First-principles data

formula; case; functional; remark; result
solution-phase exchange [SiO(OH)₃]⁻ + C₂H₆O₂ ⇄ [SiO(C₂H₅O₂)(OH)₂]⁻ + H₂O (solvent: water); ligand, in any protonation state: ethylene glycol; ωB97M-V/SMD//B3LYP-D4 with no outer waters; not checked against measurements, and ωB97M-V/SMD's mean absolute error on binding constants is 8.1 log units; "common logarithm of the reaction equilibrium constant at 25 °C 0.0; standard-state reaction Gibbs free energy (25 °C) 0.1 kJ/mol"
Ti(OH)₄(H₂O)₂ + C₆H₅NO₂ = Ti(C₆H₄NO₂)(OH)₃(H₂O) + 2 H₂O (aqueous); ligand, in any protonation state: picolinate; ωB97M-V/SMD//B3LYP-D4 with 12 explicit outer waters; not checked against measurements, and ωB97M-V/SMD's mean absolute error on binding constants is 1.8 log units; "common logarithm of the reaction equilibrium constant at 25 °C 10.6; standard-state reaction Gibbs free energy (25 °C) -60.7 kJ/mol"
aqueous-phase ligand substitution step [TiO(OH)₄]²⁻ + H₃PO₄ ⇄ [Ti(PO₄)(OH)₃(H₂O)]²⁻ + H₂O; ligand, in any protonation state: phosphate; ωB97M-V/SMD//B3LYP-D4 with no outer waters; not checked against measurements, and ωB97M-V/SMD's mean absolute error on binding constants is 8.1 log units; "common logarithm of the reaction equilibrium constant at 25 °C 21.6; standard-state reaction Gibbs free energy (25 °C) -123.1 kJ/mol"
the aqueous equilibrium [Hf(HO2)(OH)3(H2O)2] + H2O2 ⇌ [Hf(HO2)2(OH)2(H2O)2] + H2O; ligand, in any protonation state: peroxide; PBE0-D3(BJ)/SMD//B3LYP-D4 with no outer waters; not checked against measurements, and ωB97M-V/SMD's mean absolute error on binding constants is 8.1 log units; common logarithm of the reaction equilibrium constant at 25 °C -0.5
the aqueous equilibrium [Ta(C2O4)(OH)3(H2O)] + C2H2O4 ⇌ [TaO(C2HO4)(C2O4)(H2O)2] + H2O; ligand, in any protonation state: oxalate; ωB97M-V/C-PCM//B3LYP-D4 with no outer waters; not checked against measurements, and ωB97M-V/SMD's mean absolute error on binding constants is 8.1 log units; common logarithm of the reaction equilibrium constant at 25 °C -5.3
complexation reaction [SbF₂(OH)(H₂O)₂] + HF ⇌ [SbF₃(H₂O)₂] + H₂O in aqueous medium; -; PBE0-D3(BJ)/SMD//B3LYP-D4 with 12 explicit outer waters; "not checked against measurements, and ωB97M-V/SMD's mean absolute error on binding constants is 1.8 log units; a structure keeps a stray imaginary mode"; common logarithm of the reaction equilibrium constant at 25 °C 2.9
WO₂(OH)₂(H₂O)₂ + C₂H₆O₂ = WO₂(C₂H₅O₂)(OH)(H₂O) + 2 H₂O (aqueous); ligand, in any protonation state: ethylene glycol; PBE0-D3(BJ)/SMD//B3LYP-D4 with no outer waters; not checked against measurements, and ωB97M-V/SMD's mean absolute error on binding constants is 8.1 log units; common logarithm of the reaction equilibrium constant at 25 °C 3.3
NbO(OH)₃(H₂O)₂ + C₄H₆O₆ = Nb(C₄H₄O₆)(OH)₃(H₂O) + 2 H₂O (aqueous); ligand, in any protonation state: L-tartrate; ωB97M-V/SMD//B3LYP-D4 with 12 explicit outer waters; not checked against measurements, and ωB97M-V/SMD's mean absolute error on binding constants is 1.8 log units; "common logarithm of the reaction equilibrium constant at 25 °C 6.2; standard-state reaction Gibbs free energy (25 °C) -35.3 kJ/mol"
reaction of aqueous VO(OH)₃ with C₂H₂O₄ to form VO(C₂O₄)(OH)(H₂O)₂; ligand, in any protonation state: oxalate; PBE0-D3(BJ)/SMD//B3LYP-D4 with no outer waters; not checked against measurements, and ωB97M-V/SMD's mean absolute error on binding constants is 8.1 log units; common logarithm of the reaction equilibrium constant at 25 °C -1.0
aqueous equilibrium [SbCl3(OH)]⁻ + Cl⁻ + H⁺ ⇌ [SbCl4(H2O)]⁻; -; PBE0-D3(BJ)/SMD//B3LYP-D4 with 12 explicit outer waters; not checked against measurements, and ωB97M-V/SMD's mean absolute error on binding constants is 1.8 log units; common logarithm of the reaction equilibrium constant at 25 °C -3.7
complexation reaction [Zr(OH)₄(H₂O)₂] + NH₂OH ⇌ [Zr(NH₂O)(OH)₃(H₂O)₂] + H₂O in aqueous medium; ligand, in any protonation state: hydroxylamine; LC-ωPBE-D3(BJ)/SMD//B3LYP-D4 with no outer waters; not checked against measurements, and ωB97M-V/SMD's mean absolute error on binding constants is 8.1 log units; common logarithm of the reaction equilibrium constant at 25 °C 1.6
the aqueous equilibrium [SiO2(OH)2]²⁻ + C2H5NO2 + H2O ⇌ [Si(C2H4NO2)(OH)5]²⁻; ligand, in any protonation state: glycinate; r2SCAN-D4/SMD//B3LYP-D4 with no outer waters; not checked against measurements, and ωB97M-V/SMD's mean absolute error on binding constants is 8.1 log units; common logarithm of the reaction equilibrium constant at 25 °C -0.7